Simulation summary

Formula	Symmetry	Functional	Remark	Result
CdBiSbTe	No. 160	SCAN0	-	cell volume per atom 38.4 Å³ per atom
ZrNbRu2	No. 225	DFT-PBEsol	-	electronic mean free path at T = 300 K 3.054 nm
SnSi2Ge3N8	Pm	mBEEF	-	cell volume per atom 12.3 Å³ per atom
Pd2CuZn	No. 12	DFT-PBEsol	-	bulk elastic modulus 172 GPa
Cs2K2ZnAs2	No. 166	DFT-HSE06	-	cell volume per atom 41.8 Å³ per atom
Ca2Cu3Sn	No. 166	DFT-HSE06	-	theoretical band gap 0.00 eV
ZnN	No. 216	DFT-PBEsol	without LO-TO splitting	highest phonon wavenumber at q = 0 (without LO–TO splitting) 425 cm-1
TiPdAu	No. 107	DFT-PBEsol	without LO-TO splitting	highest phonon wavenumber at q = 0 (without LO–TO splitting) 218 cm-1